Computed values

We ran BEEF-vdW on rescaled rev-vdW-DF2 geometries on Cu in place of one Ru atom 2.1 Å below the Ru(0001) surface (remark: the same calculation in rev-vdW-DF2 missed its lab check on pure metals) and found that its energy to replace one ruthenium atom with copper using the elemental solids as reservoirs is 0.88 eV and its E_segr from a like site at 4.2 Å depth to this site (negative if exothermic) is 0.09 eV.
We ran rev-vdW-DF2 on I substituting for one Al atom at a depth of 4.0 Å in Al-terminated Al3Ta(110) (remark: this method missed its lab check on pure metals) and found that its E_sub (I from HI(g) − ½H2(g), Al to Al(s)) is 4.32 eV.
We ran r²SCAN+rVV10 on rescaled rev-vdW-DF2 geometries on substitutional Ge at a site 4.0 Å below the Rh(110) surface (remark: the same calculation in rev-vdW-DF2 missed its lab check on pure metals) and found that its energy to replace one rhodium atom with germanium using the elemental solids as reservoirs is -0.91 eV and its E_segr from a like site at 5.2 Å depth to this site (negative if exothermic) is -0.03 eV.
When Hf substituting for one Si atom at a depth of 1.9 Å in Si-terminated NbSi2(10-12) is calculated with BEEF-vdW on rescaled rev-vdW-DF2 geometries (remark: the same calculation in rev-vdW-DF2 missed its lab check on pure metals), the energy to replace one silicon atom with hafnium using the elemental solids as reservoirs is 1.59 eV and the E_segr from a like site at 4.1 Å depth to this site (negative if exothermic) is 0.08 eV.
When indium replacing one silicon atom in the topmost atomic plane of the cobalt/silicon-terminated (100) surface of CoSi is calculated with r²SCAN+rVV10 on rescaled rev-vdW-DF2 geometries (remark: the same calculation in rev-vdW-DF2 missed its lab check on pure metals; the slab may have a lower magnetic state; the clean slab may be magnetic), the reaction energy of In-for-Si substitution by InH3 gas, with 3/2 H2(g) and solid Si as by-products is -1.26 eV.
When F in place of one Ru atom 0.2 Å below the Ru/Si-terminated CsCl-type RuSi(110) surface (F relaxes off the site) is calculated with rev-vdW-DF2 (remark: this method missed its lab check on pure metals), the E_sub (F from HF(g) − ½H2(g), Ru to Ru(s)) is 0.53 eV and the E_segr from a like site at 4.2 Å depth to this site (negative if exothermic) is -3.41 eV.
When the Si-terminated tetragonal WSi2(112) surface with one Si atom at 2.5 Å depth replaced by Ta is calculated with r²SCAN+rVV10 on rescaled rev-vdW-DF2 geometries (remark: the same calculation in rev-vdW-DF2 missed its lab check on pure metals), the energy to replace one silicon atom with tantalum using the elemental solids as reservoirs is 1.27 eV and the E_segr from a like site at 4.4 Å depth to this site (negative if exothermic) is -0.36 eV.
We ran r²SCAN+rVV10 on rescaled rev-vdW-DF2 geometries on Br in place of one Mo atom 5.0 Å below the Si-terminated tetragonal MoSi2(112) surface (remark: the same calculation in rev-vdW-DF2 missed its lab check on pure metals; metastable, as a structure with a displaced host atom lies lower) and found that its E_sub (Br from HBr(g) − ½H2(g), Mo to Mo(s)) is 8.07 eV.
We ran r²SCAN+rVV10 on rescaled rev-vdW-DF2 geometries on C substituting for one Si atom at a depth of 4.4 Å in Si-terminated C54 TiSi2(111) (C relaxes to an off-site position, axes chosen so that a < b < c) (remark: the same calculation in rev-vdW-DF2 missed its lab check on pure metals; the clean surface is partly reconstructed) and found that its substitution energy of C for Si (C referenced to gas-phase CH4 minus 2 H2, Si to solid Si) is 4.02 eV.
We ran RPBE on rescaled rev-vdW-DF2 geometries on the Si-terminated IrSi(011) slab with one F atom substituted for Si in its uppermost atomic plane (c > a > b cell setting, F does not stay on the site when relaxed) (remark: the same calculation in rev-vdW-DF2 missed its lab check on pure metals; metastable, as a structure with a displaced host atom lies lower) and found that its E_sub (F from HF(g) − ½H2(g), Si to Si(s)) is 2.67 eV and its E_segr from a like site at 4.5 Å depth to this site (negative if exothermic) is -1.99 eV.
When Ga substituting for one Si atom at a depth of 1.5 Å in Si-terminated CoSi2(111) is calculated with r²SCAN+rVV10 on rescaled rev-vdW-DF2 geometries (remark: the same calculation in rev-vdW-DF2 missed its lab check on pure metals; the thin clean slab is slightly more stable with its upper planes slid), the reaction energy of Ga-for-Si substitution by GaH3 gas, with 3/2 H2(g) and solid Si as by-products is -0.75 eV and the E_segr from a like site at 6.1 Å depth to this site (negative if exothermic) is 0.07 eV.
When Cu substituting for one Si atom at a depth of 1.9 Å in Si-terminated TaSi2(10-12) is calculated with rev-vdW-DF2 (remark: this method missed its lab check on pure metals), the energy to replace one silicon atom with copper using the elemental solids as reservoirs is 1.40 eV and the E_segr from a like site at 4.2 Å depth to this site (negative if exothermic) is 0.12 eV.